compound  symmetry  case  lab value  method  electron affinity [eV]
CoCs$_3$H$_6$ (1 1 0) surface  Fm$\bar{3}$m  film thickness 12.4 Å  -  DFT-r2SCAN  0.97
alpha-UO3  P-3m1  (10-10) surface, 16.3 Å film  -  DFT-r2SCAN  5.74
BeTe$_4$Zn$_3$ (1 0 0) surface  I$\bar{4}$2m  film thickness 6.0 Å  -  r²SCAN+D3(BJ)  4.52
Lu2O2Se  P-3m1  (11-20) surface, 3.7 Å film  -  DFT-PBEsol  2.92
β-CsBiS2  P21/c  (001) surface, 7.2 Å film  -  DFT-r2SCAN  2.33
15R-zinc sulfide (11$\bar{2}$0) surface  -  film thickness 3.8 Å  ZnS (cubic, F-43m): electron affinity = 3.9 eV (298 K)  DFT-r2SCAN  2.91
IScTe  Pmmn  ultrathin sheet, 1 layer thick  -  HISS  3.98
Cu$_2$MgSe$_2$ (11$\bar{2}$0) surface  R$\bar{3}$m  film thickness 7.8 Å  -  DFT-HSE06  3.78
ordered Hg$_{0.5}$Zn$_{0.5}$Se  -  (100)-oriented film, ~11 Å thick ({10-10} of the parent hexagonal lattice), outermost Se replaced by Te  -  DFT-HSE06  4.05
Ca$_3$InN$_3$ (0 0 1) surface  Cmcm  film thickness 12.5 Å  -  HISS  2.71
wurtzite aluminum phosphide (11$\bar{2}$0) surface  P6$_3$mc  film thickness 3.9 Å  -  HSE06@PBE  3.41
Cd2HgS2Te  I-4m2  (100) surface, 8.6 Å film  -  sX-LDA  4.54